formula	space group	case	theory	remark	result
monoclinic hafnium oxide	-	C$_{\mathrm{i}}$, ground-state structure at each charge state q	DD-r2SCAN	not checked against measurements	relaxation volume (charge +2, Fermi level at the valence band top) 4.3 Å³; relaxation volume (charge +2, Fermi level at the conduction band bottom) 6.8 Å³; slope of the formation energy with tensile biaxial strain in the (001) plane (charge +2, Fermi level at the valence band top) -129 meV/%; slope of the formation energy with tensile strain under uniaxial stress along [100] (charge +2, Fermi level at the valence band top) 11 meV/%
CoSi (cobalt monosilicide)	P2$_{1}$3	off-center B on the Co site	r2SCAN	-	relaxation volume (216-site supercell) 2.3 Å³; distance from the defect atom to the nearest Co atom 1.98 Å; displacement of the B defect atom from the center of its site 0.91 Å; Bader charge of the B defect atom -0.83 e